PBE predicts that orthorhombic Ba$_2$SrHf$_2$TiO$_9$ (Cmmm, No. 65) (remark: doubtful) has a hole effective mass (harmonic mean over directions) of 1.501 m_0.
r2SCAN predicts that rhombohedral SnBiSbTe$_4$ (R3m, No. 160) has a hole effective mass (harmonic mean over directions) of 0.077 m_0.
GLLB-SC predicts that a sheet of ZnPS3 (C2/m) (2 layers) has a hole effective mass (harmonic mean over directions) of 0.527 m_0.
PBE+D3(BJ) gives a nanosheet of 2H epsilon-gallium selenide (N = 4 layers) a hole effective mass (harmonic mean over directions) of 1.789 m_0.
rVV10 gives orthorhombic Ge$_2$SSe (Pmc2$_1$, No. 26) a hole effective mass (harmonic mean over directions) of 0.552 m_0.
r2SCAN predicts that triclinic In$_2$GaAlSe$_3$S$_3$ (P1, No. 1) has a hole effective mass (harmonic mean over directions) of 0.695 m_0 and a mixing enthalpy with respect to R3 In$_2$GaAlSe$_6$ and R3 In$_2$GaAlS$_6$ of 11.24 meV per atom.
PBE gives tetragonal CaMgH$_4$ (I4$_1$md, No. 109) a hole effective mass (harmonic mean over directions) of 1.278 m_0.
PBE predicts that Y2Sc3AlN6 (C2/m) (remark: doubtful: the gap is so narrow that the bands may be inverted) has a hole effective mass (harmonic mean over directions) of 0.395 m_0.
r2SCAN predicts that tetragonal Sr$_2$AlNbO$_6$ (strontium aluminum niobate) (P4/mmm, No. 123) (remark: doubtful) has a hole effective mass (harmonic mean over directions) of 1.378 m_0.
WC predicts that monoclinic InSc$_2$AlO$_6$ (Cm, No. 8) (remark: doubtful) has a hole effective mass (harmonic mean over directions) of 3.893 m_0.
LDA predicts that In2GaAl2P5 (R3m) has a hole effective mass (harmonic mean over directions) of 0.223 m_0.
r2SCAN gives monoclinic In$_2$GaAlO$_6$ (Cm, No. 8) (remark: doubtful) a hole effective mass (harmonic mean over directions) of 0.999 m_0.
TPSS predicts that trigonal In$_3$Al$_2$BN$_6$ (P31m, No. 157) has a hole effective mass (harmonic mean over directions) of 0.317 m_0.
LDA predicts that a nanosheet of monoclinic HfS$_3$ (hafnium trisulfide) (P2$_1$/m, No. 11) (1 ML) has a hole effective mass (harmonic mean over directions) of 0.448 m_0.
r2SCAN gives trigonal MgCdO$_2$ (P3m1, No. 156) a hole effective mass (harmonic mean over directions) of 0.860 m_0.
non-SCC DFTB+LJ (tight binding) gives a nanosheet of 3R-molybdenum disulfide (R3m, No. 160) (N = 2 layers) a hole effective mass (harmonic mean over directions) of 0.671 m_0.
PBEsol gives triclinic Y$_2$AlGa$_3$N$_6$ (P1, No. 1) a hole effective mass (harmonic mean over directions) of 1.237 m_0 and a mixing enthalpy with respect to Cmc21 YAl$_2$N$_3$ and Cmc21 YGa$_2$N$_3$ of 1.354 meV per atom.
PBE+D3(BJ) gives monoclinic InAlS$_3$ (Cm, No. 8) a hole effective mass (harmonic mean over directions) of 0.819 m_0.
LDA predicts that orthorhombic Al$_2$ZrO$_5$ (Cmcm, No. 63) has a hole effective mass (harmonic mean over directions) of 1.114 m_0.
PBE predicts that orthorhombic Li$_4$GeS$_2$O$_2$ (Cmcm, No. 63) (remark: doubtful) has a hole effective mass (harmonic mean over directions) of 1.108 m_0.
PBEsol predicts that a nanosheet of monoclinic SnPt$_2$S$_2$Se$_4$ (C2, No. 5) (1 ML) has a hole effective mass (harmonic mean over directions) of 0.954 m_0.
PBEsol predicts that GeZnSnO4 (Imma) has a hole effective mass (harmonic mean over directions) of 1.377 m_0.
r2SCAN gives tetragonal PbSrSn$_2$O$_6$ (P4/mmm, No. 123) (remark: doubtful) a hole effective mass (harmonic mean over directions) of 1.335 m_0.
r2SCAN+D4 predicts that triclinic Na2H6SeSO10 (P1, No. 1) (remark: doubtful) has a hole effective mass (harmonic mean over directions) of 7.979 m_0.